Computed values

According to r²SCAN+rVV10, Mo(C6H6)2 adsorbed on a full inhibitor layer of (dimethylamino)trimethylsilane (bound by SiMe3(NMe2) + H* → SiC3H9* + C2H7N; 2.8 per nm²) on amorphous SiO2 with 4.1 OH per nm² (1.45 nm² cell) (remark: not checked against measurements; a structure isn't fully relaxed; one patch of a glass that a learned potential made; the slab has a lower form) has a molecular adsorption energy (negative if bound) of -0.60 eV.
According to optB88-vdW//r²SCAN+rVV10, tetrakis(dimethylamido)hafnium adsorbed on a full inhibitor layer of 1,3-dimethylimidazol-2-ylidene (bound by IMe → C5H7N2* + ½ H2; 3.8 per nm²) on bare Ru(0001) (1.57 nm² cell) (remark: not checked against measurements) has a molecular adsorption energy (negative if bound) of -0.87 eV.
According to r²SCAN+rVV10, MoO2Cl2 adsorbed on a full inhibitor layer of butylphosphonic acid (bound by BuPO3H2 → PC4H10O3* + ½ H2; 5.4 per nm²) on clean W(110) surface (1.48 nm² periodic slab model) (remark: not checked against measurements; the adsorbed precursor is ionized, so this holds only at about one per cell) has a molecular adsorption energy (negative if bound) of -1.10 eV.
At the HSE06-D3(BJ)//r²SCAN+rVV10 level, RuO4 adsorbed on a full inhibitor layer of benzotriazole (bound by benzotriazole + NH2* → C6H4N3* + NH3; 3.4 per nm²) on amorphous Si3N4 with 4.3 NH2 and 4.3 NH per nm² (1.16 nm² cell) (remark: not checked against measurements; one patch of a glass that a learned potential made; the slab has a lower form) shows a molecular adsorption energy (negative if bound) of -0.64 eV.
At the rev-vdW-DF2//r²SCAN+rVV10 level, 1-hexene adsorbed on amorphous HfO2 with 6.7 OH per nm² (1.19 nm² cell) (remark: not checked against measurements; one patch of a glass that a learned potential made) shows a molecular adsorption energy (negative if bound) of -0.73 eV.
According to r²SCAN+rVV10, bis(ethylcyclopentadienyl)ruthenium adsorbed on a full inhibitor layer of acetylacetone (enol) (bound by Hacac + OH* → C5H7O2* + H2O; 3.6 per nm²) on a-Al₂O₃ (7.2 OH/nm²) (1.11 nm² periodic slab model) (remark: not checked against measurements; crowded by its periodic images; one patch of a glass that a learned potential made; the slab has a lower form) has a molecular adsorption energy (negative if bound) of -0.71 eV.
At the rev-vdW-DF2//r²SCAN+rVV10 level, tetrakis(tert-butoxo)hafnium adsorbed on pristine C54-TiSi₂(001) (1.57 nm² periodic slab model) (remark: not checked against measurements; the slab has a lower form) shows a molecular adsorption energy (negative if bound) of -3.20 eV.
At the r²SCAN+rVV10 level, bis(dimethylamino)dimethylsilane adsorbed on bare TiN(100) (1.16 nm² cell) (remark: not checked against measurements) shows a molecular adsorption energy (negative if bound) of -1.43 eV.
According to r²SCAN+rVV10, triethylaluminium adsorbed on a full inhibitor layer of aniline (bound by aniline → C6H6N* + ½ H2; 2.6 per nm²), less one molecule per cell, on clean Mo(110) surface (1.54 nm² periodic slab model) (remark: not checked against measurements) has a molecular adsorption energy (negative if bound) of -2.23 eV.
According to rev-vdW-DF2//r²SCAN+rVV10, trimethylamine adsorbed on clean Cu(111) surface (0.88 nm² periodic slab model) (remark: this method missed its lab check on desorption) has a molecular adsorption energy (negative if bound) of -0.80 eV.